1. WAs2O7 [No. 1], neutral O vacancy, μ_O at the O-rich limit: r2SCAN+U formation energy 2.0 eV
2. Hf6Zr2N [No. 225]: DFT (r2SCAN) mean atomic volume 20 Å³/atom
3. ScZr2N3 (1 0 2) [No. 62]: DFT (r2SCAN) E_surf 1.8 J m-2
4. Si9O4N7 [No. 4]: DFT (r2SCAN) mean atomic volume 13 Å³/atom